| Crystal | Symmetry | System | Functional | Remark | Result |
|---|---|---|---|---|---|
| BC2Hf2Zr | P3m1 | - | SCAN | - | density of states N(E) averaged over approximately E_F ± 0.2 eV 0.228 states/eV per atom |
| Li2F | P-3m1 | - | DFT (r2SCAN) | - | density of states N(E) averaged over approximately E_F ± 0.2 eV 0.121 states/eV per atom; isotropic shear modulus μ (Hill approximation) 16.59 GPa; VRH-averaged elastic modulus E 42.81 GPa; elastic tensor component C11 83.97 GPa; elastic tensor component C12 22.04 GPa; elastic tensor component C13 -2.07 GPa |
| Au3Ni3Sn2 | R-3m | biaxially strained by +1% in the (10-10) plane | DFT-PBEsol | - | density of states N(E) averaged over approximately E_F ± 0.2 eV 0.463 states/eV per atom; strain energy 0.178 meV/atom; mean in-plane stress (negative in compression) 0.288 GPa |
| ZrPtGe2 | Pmn21 | +1.5% shear strain between [010] and [100] | DFT-PBE | - | density of states N(E) averaged over approximately E_F ± 0.2 eV 0.409 states/eV per atom; strain energy 0.739 meV/atom; shear stress 0.867 GPa |
| SiYb | Cmcm | +1.6% axial strain in the [100] direction | WC | doubtful: the average over energy may be far from the value at the Fermi level itself, and can even change the other way | density of states N(E) averaged over approximately E_F ± 0.2 eV 2.905 states/eV per atom |
| CuIMgP | P4/mmm | same cell size and shape as MgCuPBr | DFT-PBE | - | density of states N(E) averaged over approximately E_F ± 0.2 eV 0.552 states/eV per atom; average Fermi velocity 4.582 10⁵ m/s |
| BaNiSnTe4 | I-4 | +1.5% (001) biaxial strain, out-of-plane dimension fixed | vdW-DF | - | density of states N(E) averaged over approximately E_F ± 0.2 eV 0.451 states/eV per atom |
| SSe2Zn3 | P-3m1 | - | r²SCAN+D4 | doubtful | density of states N(E) averaged over approximately E_F ± 0.2 eV 0.202 states/eV per atom |